{"formula": "orthorhombic Au6Cu5 intermetallic", "sg": "Immm, No. 71", "xc": "MACE-MPA-0 (machine-learned potential)", "compression modulus [GPa]": 118}
{"formula": "MgNiAu6", "sg": "P4/mmm", "case": "Al substituting for Mg, 1 in 4", "xc": "mBEEF", "remark": "doubtful: the cell isn't fully relaxed", "substitution energy E_sub [eV]": 0.62}
{"formula": "D019 MoCo3", "sg": "P63/mmc", "case": "Nb substituting for Mo, 1 in 6", "xc": "r²SCAN+rVV10", "remark": "doubtful: it includes the strain energy of another functional's geometry", "substitution energy E_sub [eV]": -0.64}
{"formula": "Ca2Ag2BiSb", "sg": "Pmc21", "xc": "DFT (PBEsol)", "cell volume per atom [Å3/atom]": 24.8}
{"formula": "tetragonal Sc2TiZnN (scandium titanium zinc nitride)", "sg": "P4/mmm, No. 123", "case": "neutral hydrogen interstitial, 30-site supercell", "xc": "r2SCAN meta-GGA", "DOS near EF (about ±0.4 eV) [states/eV per atom]": 0.490}
{"formula": "tetragonal Pd4NiAl5 intermetallic", "sg": "P4/mmm, No. 123", "case": "indium-for-aluminum substitution (site 1 of 3), 1 of 20 replaced", "xc": "r2SCAN meta-GGA", "unit-cell parameter a [Å]": 3.009, "c [Å]": 15.35, "average bond length at the dopant site (8 nearest neighbors) [Å]": 2.746, "change in average atomic volume [%]": 1.261}
{"formula": "tetragonal CsPb2F5 (cesium lead fluoride)", "sg": "I4/mmm, No. 139", "case": "neutral missing lead atom, 32-atom supercell, referenced to the pure elements", "xc": "r2SCAN meta-GGA", "formation energy [eV]": 4.29}
{"formula": "tetragonal Zr4TiIn3 intermetallic", "sg": "I4/mmm, No. 139", "case": "(100) surface, film thickness 4.3 Å", "xc": "r2SCAN meta-GGA", "work function Φ [eV]": 3.79}
{"formula": "Sc6TeO12", "sg": "R-3", "xc": "N12-SX", "calculated band gap [eV]": 5.70}
{"formula": "hexagonal BaHfAs2 (barium hafnium arsenide)", "sg": "P63/mmc, No. 194", "case": "neutral missing hafnium atom, 32-site supercell", "xc": "r²SCAN+D3(BJ)+SOC", "DOS near EF (about ±0.4 eV) [states/eV per atom]": 0.317}
{"formula": "orthorhombic CrCoB (chromium cobalt boride)", "sg": "Fmmm, No. 69", "case": "neutral missing chromium atom, 36-atom supercell, referenced to the pure elements", "xc": "r2SCAN meta-GGA", "remark": "doubtful", "formation energy [eV]": 0.72}
{"formula": "Ti4Fe2As3", "case": "(010) film, about 11 Å thick ({10-10} on the underlying hexagonal axes), with Hf for the outermost Ti", "xc": "optPBE-vdW", "DOS near EF (about ±0.2 eV) [states/eV per atom]": 0.885, "near-EF spin polarization [%]": -19.92, "largest single-site spin moment (m_max) [μB]": 2.026}
{"formula": "IrNi3Se8", "case": "neutral Ni vacancy in a sheet, 36-atom cell", "xc": "HSE06 hybrid DFT", "DOS near EF (about ±0.4 eV) [states/eV per atom]": 0.224}
{"formula": "orthorhombic GeHfO8Ti2", "sg": "Pmm2, No. 25", "case": "antimony-for-germanium substitution, 1 of 4 replaced", "xc": "DFT (PBEsol)", "substitution energy E_sub [eV]": 1.48}
{"formula": "orthorhombic PtPd5Cu6 intermetallic", "sg": "Cmmm, No. 65", "case": "(010) surface, film thickness 12.6 Å", "xc": "HSE06 hybrid DFT", "remark": "doubtful: it includes the strain energy of another functional's geometry", "surface energy per unit area [J m-2]": 1.42}
{"formula": "CsAu2P", "sg": "Cmcm", "case": "(010) surface, 14.4 Å film", "xc": "HSE12s", "VBM depth below vacuum [eV]": 3.46}
{"formula": "TiPdGe", "sg": "P-62m", "xc": "LAK", "DOS near EF (about ±0.4 eV) [states/eV per atom]": 0.551}
{"formula": "orthorhombic RuAgO3 (ruthenium silver oxide)", "sg": "Pmmm, No. 47", "xc": "HSE06 hybrid DFT", "remark": "doubtful: the average over energy may be far from the value at the Fermi level itself, and can even change the other way", "DOS near EF (about ±0.4 eV) [states/eV per atom]": 0.218}
{"formula": "Ba4N2HBr", "sg": "R-3m", "case": "(11-20) surface, 10.0 Å film", "xc": "TM", "electron affinity (EA) [eV]": 1.44}
{"formula": "tetragonal Mg2YPt9 intermetallic", "sg": "P4/mmm, No. 123", "case": "tin-for-magnesium substitution, 1 of 4 replaced", "xc": "r2SCAN meta-GGA", "unit-cell parameter a [Å]": 4.013, "c [Å]": 11.95, "average bond length at the dopant site (12 nearest neighbors) [Å]": 2.825, "change in average atomic volume [%]": 1.121}
{"formula": "cubic Mn2ZnGa intermetallic", "sg": "Fm-3m, No. 225", "case": "(110) surface, film thickness 8.3 Å", "xc": "HSE06 hybrid DFT", "work function Φ [eV]": 4.18}
{"formula": "Cu2FeSiS4", "sg": "Pmn21", "case": "B substituting for Si, 1 in 4", "xc": "DFT (PBEsol)", "remark": "doubtful: the moment doesn't fit the electron count, so bands are partly filled on this k-mesh", "net spin magnetization integrated over the cell [μB]": 16.71, "largest single-site spin moment (m_max) [μB]": 3.086}
{"formula": "triclinic As2Ga4In3Sb5", "sg": "P1, No. 1", "case": "sulfur-for-arsenic substitution (next to 3 Ga and 1 In), 1 of 4 replaced", "xc": "DFT (PBEsol)", "remark": "doubtful", "substitution energy E_sub [eV]": -0.13}
{"formula": "monoclinic CaLaPdCu intermetallic", "sg": "Pm, No. 6", "xc": "PET-OMat-S (machine-learned potential)", "compression modulus [GPa]": 48}
{"formula": "monoclinic MnFe2Ni3 intermetallic", "sg": "C2/m, No. 12", "xc": "r2SCAN meta-GGA", "shortest interatomic contact [Å]": 2.484}
{"formula": "cubic Cd6SnO8 (cadmium tin oxide)", "sg": "Fm-3m, No. 225", "case": "neutral hydrogen interstitial, 30-site supercell", "xc": "N12", "calculated electronic gap between occupied and empty levels [eV]": 0.000}
{"formula": "cubic MgZrPdZn intermetallic", "sg": "F-43m, No. 216", "case": "(110) surface, film thickness 13.7 Å", "xc": "HISS", "remark": "doubtful: it includes the strain energy of another functional's geometry", "surface energy per unit area [J m-2]": 1.53}
{"formula": "orthorhombic Al3As3InP", "sg": "Pmm2, No. 25", "xc": "DD-RSH-CAM", "calculated widest band gap in the vicinity of the Fermi level [eV]": 2.006, "calculated electronic gap between occupied and empty levels [eV]": 2.006}
{"formula": "Ca2Cu4GeAs3", "sg": "P-4m2", "case": "neutral As vacancy (5-fold site), 30-atom cell, from the pure elements", "xc": "DFT-LDA", "remark": "doubtful: it includes the strain energy of another functional's geometry", "formation energy [eV]": 3.11}
{"formula": "monoclinic HfNi11P (hafnium nickel phosphide)", "sg": "C2/m, No. 12", "case": "neutral missing nickel atom (next to 8 Ni and 2 P), 26-site supercell", "xc": "HISS", "DOS near EF (about ±0.4 eV) [states/eV per atom]": 0.504}
{"formula": "orthorhombic Nb5Si3 (niobium silicide)", "sg": "Fmmm, No. 69", "xc": "rVV10", "DOS near EF (about ±0.4 eV) [states/eV per atom]": 0.422}
{"formula": "monoclinic Sr2AgAuO4 (strontium silver gold oxide)", "sg": "C2/m, No. 12", "case": "neutral interstitial oxygen, 24-site supercell", "xc": "B3LYP", "calculated electronic gap between occupied and empty levels [eV]": 1.150}